Computed values

We ran DFT (r2SCAN) on Sc5Pd2Au (I4/mcm) and found that its states at Fermi level with spin-orbit coupling is 0.82 per eV per atom.
When Ni$_{7}$GeSb$_{2}$ (I4/mmm, #139) is calculated with DFT (r2SCAN), the states at Fermi level with spin-orbit coupling is 0.29 per eV per atom.
When Ag5Sb (Cmmm) is calculated with DFT (r2SCAN), the states at Fermi level with spin-orbit coupling is 0.27 per eV per atom.
We ran DFT (r2SCAN) on palladium gold telluride (Pd$_{8}$Au$_{2}$Te) (C2/m, #12) and found that its states at Fermi level with spin-orbit coupling is 0.53 per eV per atom.
We ran DFT (r2SCAN) on the W-Pd compound WPd$_{7}$ (I4/mmm, #139) and found that its states at Fermi level with spin-orbit coupling is 0.66 per eV per atom.
When titanium indium antimonide (Ti$_{2}$InSb$_{3}$) (P-4m2, #115) is calculated with DFT (r2SCAN), the states at Fermi level with spin-orbit coupling is 0.23 per eV per atom.
When the Ta-Mn-Ir compound TaMnIr$_{2}$ (P4/mmm, #123) is calculated with DFT (r2SCAN), the states at Fermi level with spin-orbit coupling is 0.53 per eV per atom and the cohesive energy with spin-orbit coupling is 6.48 eV/atom.
When the Y-Ta-Ir-Al compound YTaIr$_{2}$Al (I-4m2, #119) is calculated with DFT (r2SCAN), the states at Fermi level with spin-orbit coupling is 0.88 per eV per atom and the cohesive energy with spin-orbit coupling is 6.46 eV/atom.